Calculated properties

SiHF3* dissociation to SiHF2* + F* at the (0001) surface of ruthenium by r²SCAN+rVV10//rev-vdW-DF2 (remark: the same calculation in rev-vdW-DF2 missed its lab check; the path may rise further; it probably has a faster way to split; only an estimate, as no saddle converged) => barrier height from the adsorbed reactant to the transition state 0.56 eV, E_TS relative to the gas-phase reactant 0.23 eV